Simulation summary

VAgSrTe$_{3}$ (space group P2$_{1}$/m, #11) | DFT-PBEsol | V/N 26 Å3/atom
Cu$_{4}$ScY$_{5}$ (space group P4/mmm, #123) | DFT-PBEsol (remark: without LO-TO splitting) | ω$_{max}$(Γ) 172 1/cm
Cu$_{2}$RbBr$_{3}$ (space group Cmcm, #63), substitutional I impurity at the Br site ($\mathrm{I_{Br}}$) (4-fold site), 1 out of 12 | hybrid DFT (HSE06) | substitutional energy 0.3 eV
VIn4 (space group Im-3m) | DFT (r2SCAN) | net magnetization 0.2 μB/atom